Compound; Space group; Case; Method; Remark; Result
Ba3LaTa2O9; P-3m1; Ti substituting for Ta, 1 in 6; HSE06; -; density of states within about 0.4 eV of the Fermi level 0.186 states/eV per atom
ZnBe3Te2S2; Cmm2, No. 35; -; optPBE-vdW; -; electron effective mass 0.30 m_e
MgZn2-type Ni2U; -; La-on-U substitution, 1 of 12 replaced; PBEsol; -; "lattice constant a 4.857 Å; lattice constant c 8.173 Å; mean distance from the doped site to its 16 nearest neighbours 2.962 Å; change in volume per atom 1.251 %"
ZrS2Br2; -; 2D sheet; PBEsol; -; "computed widest gap near the Fermi level 1.554 eV; computed gap between filled and empty levels 1.554 eV"
AgRbS3; -; thin (001)-oriented layer, film thickness ~10 Å, plane indexed on the ordered lattice, Se replacing the outermost S atoms; HSE06; -; computed band gap 2.3 eV
SnSeO5; C2/c, No. 15; -; PBEsol; -; volume 14 Å³/atom
CaPtP; P-3m1; neutral P vacancy, 54-atom cell, from the pure elements; PET-OMat-S (machine-learned potential); -; formation energy 2.5 eV
TiSc2B6(10-10) surface; P6/mmm, No. 191; film thickness 4.6 Å; TM; doubtful: it includes the strain energy of another functional's geometry; surface energy 3.3 J/m2
Pt6CrY; P4/mmm, No. 123; Au-on-Pt substitution (next to 8 Pt and 4 Y), 1 of 24 replaced; PBEsol; -; "density of states within about 0.4 eV of the Fermi level 0.913 states/eV per atom; spin polarisation near the Fermi level 47.75 %; net spin moment of the cell 9.105 μB; largest spin moment on one atom 2.616 μB"
Pd2BaGe; R-3m, No. 166; -; r²SCAN; -; "lattice constant a 4.406 Å; lattice constant c 16.77 Å; density 7.468 g/cm³; mean distance to the nearest neighbour 2.766 Å; shortest distance between two atoms 2.591 Å"
ZrSc2YSb2(100) surface; I4mm, No. 107; film thickness 6.2 Å; HSE06; doubtful: it includes the strain energy of another functional's geometry; surface energy 1.2 J/m2
Al; I4/mmm, No. 139; substitutional Be dopant, 1 of 36 replaced; LAK; doubtful: it includes the strain energy of another functional's geometry; substitution energy 0.7 eV